Calculations on the vapor-phase conversion of Ta(CH3)3Cl2 and Ga(CH3)3 into Ta(CH3)4Cl and Ga(CH3)2Cl by exchange of ligands with ωB97X-D3(BJ) yield a Ta-C distance (new bond in the first product) of 2.15 Å, a Ta-C Mayer bond order (new bond in the first product) of 1.10, a Hirshfeld charge on the Ta in the first product of 0.72 e, a Ga-Cl distance (new bond in the second product) of 2.17 Å, a Ga-Cl Mayer bond order (new bond in the second product) of 1.04 and a Hirshfeld charge on the Ga in the second product of 0.53 e.
Calculations on the reactant complex (RC) of the protolysis Ta(CH3)(OH)2Cl2(g) + H2O(g) → Ta(OH)3Cl2(g) + CH4(g) (multiplicity = 1) with ωB97X-D3(BJ) yield a Ta-C distance (bond that the reaction breaks) of 2.18 Å, a Ta-C Mayer bond order (bond that the reaction breaks) of 1.03, a H-O distance (bond that the reaction breaks) of 0.97 Å, a H-O Mayer bond order (bond that the reaction breaks) of 0.95, a Ta-O distance (bond that the reaction forms) of 2.33 Å and a Ta-O Mayer bond order (bond that the reaction forms) of 0.35.